{"formula": "Ti2SiPb", "sg": "P-6m2", "xc": "DFT (PBE)", "mean atomic volume [A^3/atom]": 20.0}